Calculated properties

compound  space group  system  theory  remark  result
GaS  -  ultrathin sheet  MS2  -  harmonic average of the effective mass of holes over crystal directions 3.032 m₀
wurtzite MgO  P63mc  on the lattice of ZnO  GGA-PBE  -  harmonic average of the effective mass of holes over crystal directions 1.006 m₀
B8 BaO  -  -2.4% strain applied along the [1-100] axis  AM05  doubtful  harmonic average of the effective mass of holes over crystal directions 0.890 m₀
monoclinic ordered Ge0.5Si2.5N4  Pm  under +6.75% shear between [010] and [001]  GGA-PBEsol  -  harmonic average of the effective mass of holes over crystal directions 1.058 m₀; ΔE vs. the undeformed cell 13.61 meV atom⁻¹; shear stress τ 5.974 GPa
monoclinic Cd4P6ICl  C2  -  r²SCAN  -  harmonic average of the effective mass of holes over crystal directions 0.529 m₀
orthorhombic ordered W0.25Mo0.75Te2  Imm2  +1.2% strain applied along the [010] axis  LDA  doubtful  harmonic average of the effective mass of holes over crystal directions 1.457 m₀
tetragonal MgSn5O6  P4mm  under biaxial strain of +1.6% in the (001) plane, other dimensions fixed  r²SCAN+D3(BJ)  -  harmonic average of the effective mass of holes over crystal directions 1.428 m₀; ΔE vs. the undeformed cell 4.867 meV atom⁻¹; mean in-plane stress (negative in compression) 3.028 GPa
Sc4GaN5  C2/m  -  GGA-PBE  -  harmonic average of the effective mass of holes over crystal directions 0.439 m₀
GeSiO4  Fmmm  -  GGA-PBEsol  doubtful  harmonic average of the effective mass of holes over crystal directions 1.691 m₀
NaCl-type AgCl  -  +2.4% (111) biaxial strain  r²SCAN  doubtful  harmonic average of the effective mass of holes over crystal directions 0.697 m₀
trigonal PbZnSSe  P3m1  -  GLLB-SC  -  harmonic average of the effective mass of holes over crystal directions 0.839 m₀
Sr2HfTiO6  P4/mmm  -0.5% uniaxial strain along [100]  r²SCAN  doubtful  harmonic average of the effective mass of holes over crystal directions 1.243 m₀
monoclinic Ga3B3N5As  Cm  -  GGA-PBE  doubtful  harmonic average of the effective mass of holes over crystal directions 0.396 m₀
orthorhombic ordered Hf0.25Zr0.75O2  C222  -  r²SCAN  doubtful  harmonic average of the effective mass of holes over crystal directions 1.173 m₀
tetragonal RbYHf2O6  P4/mmm  -  GGA-PBE  doubtful  harmonic average of the effective mass of holes over crystal directions 1.281 m₀
tetragonal LaYAl2O6  P4/mmm  -  GGA-PBEsol  doubtful  harmonic average of the effective mass of holes over crystal directions 0.771 m₀